sodium gold zirconium telluride (NaAu3ZrTe4) (P-42m, no. 111) by PBEsol (remark: doubtful) → hole mass (harmonic mean over directions) 0.581 m_e
hexagonal close-packed Ar by HSEsol (remark: doubtful) → hole mass (harmonic mean over directions) 3.695 m_e
ordered Mo0.5W0.5S1.75Te0.25 (P3m1, no. 156) by rev-vdW-DF2 → hole mass (harmonic mean over directions) 1.248 m_e
Na2TeO4 (Cmcm, no. 63) by revTPSS (remark: doubtful) → hole mass (harmonic mean over directions) 3.218 m_e
lithium copper bromide (Li4CuBr5) (R3m, no. 160), +2% uniaxial strain along [11-20] by SCAN → hole mass (harmonic mean over directions) 1.502 m_e
SbS2 (C2/m, no. 12), +1.5% biaxial strain in the (001) plane by rev-vdW-DF2 → hole mass (harmonic mean over directions) 0.321 m_e, energy relative to the unstrained cell 3.199 meV/atom, mean in-plane stress, positive in tension 1.488 GPa
C14H16Cl2N2O6 (P-1), at 4 GPa by rVV10 (remark: doubtful: the cell isn't fully relaxed) → hole mass (harmonic mean over directions) 3.379 m_e
lead bismuth sulfide (PbBi2S4) (Cmcm, no. 63) by PBEsol (remark: doubtful) → hole mass (harmonic mean over directions) 0.470 m_e